| crystal | symmetry | case | functional | remark | result |
|---|---|---|---|---|---|
| MgV2O5 | Cmcm | +3.38% shear strain between [001] and [100] | HSE06 | - | total magnetic moment per atom 0.25 μB per atom |
| Co₂Ag₂Rh₃ | Cm, No. 8 | - | PBEsol | - | formation energy per atom 0.23 eV per atom |
| Co₅Pt₆ | Immm, No. 71 | - | PBEsol | - | average volume per atom 13.6 A^3/atom |
| CrPd₅Te | P4/mmm, No. 123 | - | MACE-MPA-0 (machine-learned potential) | - | G_Hill 42.96 GPa; Young's modulus (Voigt–Reuss–Hill average) 114.4 GPa; νH 0.332; longitudinal sound velocity vl (polycrystalline) 4.162 km/s; polycrystalline transverse sound velocity 2.089 km/s; elastic-constant Debye temperature TD 270.5 K |
| CaCu₂AsSb | P3m1, No. 156 | - | PBEsol | - | average volume per atom 20.6 A^3/atom |
| Al₂Ga₂S₅Se | C2, No. 5 | -1.5% biaxial strain in the (001) plane | HSE06 | - | d_max from Se to its first coordination shell 2.552 Å; out-of-plane strain ε⊥ for the (001) orientation 0.935 % |
| zirconium titanate (ZrTiO₄) | Pmmm, No. 47 | +2.4% uniaxial strain along [010], other dimensions held | LDA | doubtful | effective mass of electrons 0.96 m0 |
| Ba₄AsTe₂I | I4/mmm, No. 139 | on the lattice of Ba4SbTe2I | LAK | - | theoretical minimum direct band gap 1.281 eV |
| Sr₆AsP₂At₃ | C2/m, No. 12 | -1% uniaxial strain along [100] | r2SCAN | doubtful | effective mass of electrons 0.45 m0 |
| pyrite-type iridium disulfide | - | - | r2SCAN | - | D(E) averaged from about 0.4 eV below to about 0.4 eV above EF 0.654 states/eV per atom; G_Hill 101.5 GPa; Young's modulus (Voigt–Reuss–Hill average) 256.5 GPa; second-order elastic constant C11 323.8 GPa; second-order elastic constant C12 109.4 GPa; second-order elastic constant C44 97.83 GPa |
| LiIn₅S₄Se₄ | P-42m, No. 111 | -2% uniaxial strain along [110] | r2SCAN | - | total energy per atom referenced to zero strain 2.257 meV per atom; uniaxial stress (tension positive) -1.314 GPa |
| LaSe₅ | Cmcm, No. 63 | - | rev-vdW-DF2 | - | D(E) averaged from about 0.4 eV below to about 0.4 eV above EF 0.446 states/eV per atom |
| Mn₃Co₅Pd₂ | P3m1, No. 156 | - | PET-OMat-S (machine-learned potential) | - | average volume per atom 11.7 A^3/atom |
| ZnHfN₂ | P3m1, No. 156 | - | HSE06 | - | average volume per atom 12.1 A^3/atom |
| Sn₄CSi₃ | Amm2, No. 38 | +1% biaxial strain in the (001) plane | revTPSS | - | D(E) averaged from about 0.2 eV below to about 0.2 eV above EF 0.112 states/eV per atom |
| HfTaGe | I4/mmm, No. 139 | - | rev-vdW-DF2+SOC | - | D(E) averaged from about 0.2 eV below to about 0.2 eV above EF 0.496 states/eV per atom |
| Y2TaMoCSi2 | Cm | - | r2SCAN | - | D(E) averaged from about 0.2 eV below to about 0.2 eV above EF 0.354 states/eV per atom |
| Ga₇P₄As₃ | R3m, No. 160 | - | r2SCAN | - | ρ 4.664 g cm⁻³; average nearest-neighbor distance 2.384 Å; lattice parameter a 3.918 Å; length of lattice vector c 67.21 Å; mean Ga-site bond distance (CN = 4) 2.400 Å |
| FePt₃Ni₂ | P-1, No. 2 | P-1 order | r2SCAN+rVV10 | doubtful: it includes the strain energy of another functional's geometry | formation energy per atom -0.17 eV per atom |
| Au₆CdAs | Pmm2, No. 25 | - | PET-OMat-S (machine-learned potential) | - | formation energy per atom 0.00 eV per atom |
| FeCu7 | Fm-3m | - | LDA | not the ground state | theoretical VBM–CBM gap 0.00 eV |
| NaZrPO₅ | C2/c, No. 15 | +1.2% biaxial strain in the (001) plane | r2SCAN | - | theoretical VBM–CBM gap 4.66 eV |
| Co2NiIn3 | I4/mmm | I4/mmm order with 67% unlike pairs | MS1 | doubtful: it includes the strain energy of another functional's geometry | formation energy per atom -0.02 eV per atom |
| Sn₂S₃Se | P3m1, No. 156 | +2% biaxial strain in the (0001) plane | rev-vdW-DF2 | - | harmonic mean of the directional hole effective masses 0.735 m0; total energy per atom referenced to zero strain 7.682 meV per atom; mean in-plane stress σ∥ (positive = tensile) 2.496 GPa |